We ran r2SCAN+rVV10 on the reaction Ni(hfac)* + Cl* → NiCl(hfac)(g) at the added Ni atom (originally bonded to 4 Cl) on NiCl2(10-14) with one added NiCl2 unit (1.44 nm² cell) (remark: not checked against measurements) and found that its desorption energy of the etch product is 1.93 eV.
When the gas-phase dissociative ionization e⁻ + NiPr2 → CH3CHNCH(CH3)2 + CH3⁺ + 2 e⁻ (parent molecule: diisopropylaminyl radical) is calculated with PBE0-D3(BJ)//ωB97X-D3(BJ) (remark: not checked against measurements), the thermochemical threshold energy at 0 K is 10.89 eV.